DFT results

At the GFN1-xTB (tight binding) level, monoclinic Al₅GaNP₂As₃ (space group Cm) shows an alloy formation enthalpy from the Cm parent compounds Ga₆NP₂As₃ and Al₆NP₂As₃ of -9.665 meV atom⁻¹.